Computed values

Crystal, Space group, Functional, Result
Zn2Ni5Ta, I4/mmm, r²SCAN, elastic constant (C11) 287 GPa; elastic constant (C12) 155 GPa; elastic constant (C13) 164 GPa; elastic constant (C33) 261 GPa; elastic constant (C44) 132 GPa; elastic constant (C66) 125 GPa
botallackite (copper oxychloride), -, r2SCAN+rVV10, elastic constant (C46) 1.8 GPa
ScNi2Si, P63/mmc, r²SCAN, elastic constant (C11) 300 GPa; elastic constant (C12) 121 GPa; elastic constant (C13) 82.9 GPa; elastic constant (C33) 209 GPa; elastic constant (C44) 72.6 GPa
Sn2Cu2Ca, C2/m, r²SCAN, elastic constant (C44) 46.0 GPa; elastic constant (C55) 27.7 GPa; elastic constant (C66) 20.7 GPa; elastic constant (C15) -2.8 GPa; elastic constant (C25) 10.7 GPa; elastic constant (C35) -19.2 GPa
Pt2MgScBa, I-4m2, r²SCAN, elastic constant (C11) 106 GPa; elastic constant (C12) 52.6 GPa; elastic constant (C13) 58.4 GPa; elastic constant (C33) 105 GPa; elastic constant (C44) 23.0 GPa; elastic constant (C66) 40.7 GPa
Ga2Ir3W, P4/mmm, r²SCAN, elastic constant (C11) 524 GPa; elastic constant (C12) 131 GPa; elastic constant (C13) 214 GPa; elastic constant (C33) 331 GPa; elastic constant (C44) 117 GPa; elastic constant (C66) 101 GPa
Sc5NSe4, I4/m, r²SCAN, elastic constant (C11) 155 GPa; elastic constant (C12) 51.5 GPa; elastic constant (C13) 37.9 GPa; elastic constant (C33) 210 GPa; elastic constant (C44) 45.2 GPa; elastic constant (C66) 42.5 GPa
Co3Fe5, P4/mmm, r²SCAN, elastic constant (C11) 304 GPa; elastic constant (C12) 140 GPa; elastic constant (C13) 150 GPa; elastic constant (C33) 326 GPa; elastic constant (C44) 144 GPa; elastic constant (C66) 133 GPa